transition-state theory on rev-vdW-DF2//r²SCAN+rVV10 predicts that the reaction Ru(tmm)(CO)3 → Ru(tmm)(CO)2* + CO* (Ru(tmm)(CO)3 = tricarbonyl(trimethylenemethane)ruthenium) at a full inhibitor layer of benzoic acid (bound by PhCOOH → C7H5O2* + ½ H2; 1.9 per nm²) on clean Ru(0001) (1.57 nm² supercell, gas pressure 10 Pa) (remark: not checked against measurements; from a constrained structure, not a true saddle; the inhibitors move aside, over an unknown barrier; the top is only an upper limit; the top may be a constrained point on the way into the layer; with estimated vibrations) has a log10 of the net rate per site in s⁻¹, ignoring competing reactions (150 °C) of -17.6, a log10 of the net rate per site in s⁻¹, ignoring competing reactions (250 °C) of -14.4 and a log10 of the net rate per site in s⁻¹, ignoring competing reactions (350 °C) of -12.2. optB88-vdW//r²SCAN+rVV10 predicts that the reaction MoCl5 → MoCl4* + Cl* at a full inhibitor layer of aniline (bound by aniline → C6H6N* + ½ H2; 3.9 per nm²) on clean Cu(100) (1.01 nm² surface unit cell) (remark: not checked against measurements; the inhibitors move aside, over an unknown barrier) has a reaction energy (from the separated reactants to the adsorbed products) of -1.49 eV.